DFT results

Crystal	Symmetry	Method	Width of hyperbolic range [eV]	Mean interband ε2 from 800 to 2500 nm
Ba2AuZnSn2	P-6m2	r2SCAN meta-GGA	0.14	18
CoIrGe4	P4/mmm	r2SCAN meta-GGA	0.00	41
monoclinic Zr3Cu4Al2	#12	r2SCAN meta-GGA	0.00	42
tetragonal FeRhAl2	#123	r2SCAN meta-GGA	0.00	31
rhombohedral SrPdAgZn	#160	r2SCAN meta-GGA	0.00	31
trigonal InNbSeS	#156	r2SCAN meta-GGA	0.24	27
trigonal Mg3RuZn8	#156	r2SCAN meta-GGA	0.00	51
rhombohedral Ca3TaNb3N8	#166	r2SCAN meta-GGA	0.03	2.8
YZn4Si2	Cmmm	r2SCAN meta-GGA	0.00	48
tetragonal Sc2Rh5ZnGe2	#127	r2SCAN meta-GGA	0.00	44
orthorhombic Y6Ag5In	#65	r2SCAN meta-GGA	0.00	30
tetragonal YGaSi	#109	r2SCAN meta-GGA	0.00	41
Cr2B	I4/mcm	r2SCAN meta-GGA	0.00	39
orthorhombic ScHfZn4	#47	r2SCAN meta-GGA	0.00	24
hexagonal AgGa	#187	r2SCAN meta-GGA	0.00	53
La2Rh4ZnSi3	P-4m2	r2SCAN meta-GGA	0.00	38
tetragonal Ba2Pd4GeSb3	#115	r2SCAN meta-GGA	0.00	29
MgZr2Pd2Zn2	C2/m	r2SCAN meta-GGA	0.00	39
tetragonal Y4As3S	#139	r2SCAN meta-GGA	0.00	1.3
monoclinic Mg5In5Ga2	#12	r2SCAN meta-GGA	0.00	87
tetragonal Mg5NiAg4	#123	r2SCAN meta-GGA	0.00	21
SrPt2In2	P21/m	r2SCAN meta-GGA	0.00	37
monoclinic Sr2Cu2Sn	#15	r2SCAN meta-GGA	0.00	37
orthorhombic ordered Mg1.5Zn1.5Ga4	#71	r2SCAN meta-GGA	0.00	68
tetragonal BaAuZn2Al	#107	r2SCAN meta-GGA	0.00	40
Ag5Se	Cmmm	r2SCAN meta-GGA	0.00	15
Ba3Pt2Sn7	Cmmm	r2SCAN meta-GGA	0.00	33
tetragonal Sr2Ir3ZnGa4	#115	r2SCAN meta-GGA	0.00	43
Ta3W	Cmcm	r2SCAN meta-GGA	0.00	23
rhombohedral Ca2Ni3Sn	#166	r2SCAN meta-GGA	0.00	45
PdAu5Ga4	C2/m	r2SCAN meta-GGA	0.00	50
orthorhombic BaCa2Ag2	#36	r2SCAN meta-GGA	0.00	37